transition state for diffusion of N into the Si/Ti-terminated C54-TiSi2(131) surface, axes a < b < c, 1.4 N atoms/nm², between its most stable site on the surface and that up to 2.15 Å deep
functional: rev-vdW-DF2
max. host atom displacement: 1.03 Å
elastic strain energy stored in the host lattice: 1.23 eV

H-terminated Ge(100)-(2×1), one H per dimer atom, with 4.7 HCl per nm² adsorbed, cell area 1.28 nm²
functional: rev-vdW-DF2//r²SCAN+rVV10
remark: a rebuilt layer, which a real surface needn't reach; r2SCAN+rVV10 missed its lab check on level shifts
shift of the vacuum level from the unmodified surface, relative to the potential deep in the slab: 0.97 eV